DFT results

ordered Sn$_{0.5}$Ge$_{0.25}$Si$_{0.25}$O$_{2}$ in P2/m, monoclinic | rVV10 (remark: doubtful: it includes the strain energy of another functional's geometry) | energy of mixing from Ge3SiO8 and Sn3SiO8 in the P2/m structure: 21.05 meV/atom